With PBEsol, we obtain for RbClF (space group I4/mmm, #139) a calculated band gap E_g of 3.0 eV. Calculations on CdMg2S3 (space group Cm) with LDA yield a calculated band gap E_g of 2.0 eV. Calculations on W2V2S2Te5Se (space group Cm, #8) with r²SCAN+D3(BJ) yield a calculated band gap E_g of 0.0 eV. Calculations on the (11-20) surface of Ga5N2P2Sb (space group R3m, #160) (thickness t = 5.5 Å) with BEEF-vdW (remark: doubtful: the gap is so narrow that the bands may be crossed or inverted) yield a calculated band gap E_g of 0.1 eV.